Simulation summary

SCAN gives hcp Ru in P63/mmc (at 1.5 GPa) a D(E) averaged from about 0.2 eV below to about 0.2 eV above E_F of 0.719 states/eV per atom and a mean magnitude of the group velocity on the Fermi surface of 7.262 10⁵ m/s.
LDA (VWN) predicts that WC-type niobium nitride in P6̄m2 (pressure: 1.5 GPa) has a D(E) averaged from about 0.2 eV below to about 0.2 eV above E_F of 0.123 states/eV per atom.
DFT (PBE) predicts that cubic RuPd₃ in Pm3̄m has an average volume per atom of 14.9 Å^3/atom.
Measurements on AlAs (F-43m) find a smallest direct gap of 3.13 eV. GW (G0W0 from PBEsol) gives aluminum arsenide a computed minimum direct band gap of 2.885 eV.
As measured, ZnO (P63mc) has an electron mobility of 190 cm²/(V s) (9e+16 carriers per cm³, 298 K, Hall mobility, n-type, before plasma treatment, van der Pauw). PBEsol on HSE06 bands + SOC gives zinc oxide (-0.75% equibiaxial strain in (0001)) a direction-averaged μ_e at 300 K of 314.5 cm²/Vs, an average electron mobility in the strained plane at 300 K of 333.7 cm²/Vs and a μ_e,⊥(300 K) along the strain-plane normal of 276.1 cm²/Vs.
r2SCAN meta-GGA predicts that trigonal Nb₂TaC₃ in P3̄m1 (constrained to the Hf₂TaC₃ lattice) has a computed band gap of 0.00 eV.
DFT (PBEsol) gives CuAu-ordered InGaP₂ in P4̄m2 a unit-cell parameter a of 3.989 Å, a c-axis length of 5.688 Å, a density of 4.521 g/cm3 and an average nearest-neighbor distance of 2.417 Å.
AM05 predicts that gallium nitride (uniaxial [0001] strain of -1%) has an energy relative to the unstrained structure of 1.179 meV per atom and a stress along the uniaxial loading direction (positive for tension) of -3.279 GPa.
TPSS predicts that tetragonal HfSiS₄ in I4₁/amd has a hole conductivity effective mass (directional harmonic mean) of 0.977 mₑ.
PET-OMat-S (machine-learned potential) predicts that tetragonal GaAl₃Sb₂As₂ in P4̄m2 has a VRH shear modulus G of 32.75 GPa, a Young's modulus (Voigt–Reuss–Hill average) of 82.16 GPa, a single-crystal elastic constant C11 of 105.8 GPa, a single-crystal elastic constant C12 of 21.56 GPa, a single-crystal elastic constant C13 of 40.95 GPa and a single-crystal elastic constant C33 of 83.33 GPa.
In the lab, unstrained Re (P63/mmc) shows a = 2.76, c = 4.45 Å and a density of 21.02 g/cm³ (at STP). DFT (PBEsol) gives hexagonal close-packed rhenium (-2.4% equibiaxial strain in (0001)) a unit-cell parameter a of 2.685 Å, a c-axis length of 4.512 Å, a density of 21.96 g/cm3, an average nearest-neighbor distance of 2.685 Å, a minimum first-shell distance around Re of 2.685 Å and a first-shell Re bond distance (max.) of 2.737 Å.
In the lab, unstrained C (diamond, Fd-3m) shows a highest zone-centre phonon of 1332 cm⁻¹ (single crystal, T2g, Raman). DFT (PBE) predicts that diamond (carbon) (under uniaxial strain of +1.6% in the [001] direction, other dimensions fixed) (remark: without LO-TO splitting) has an ω_max(Γ) of 1284 1/cm.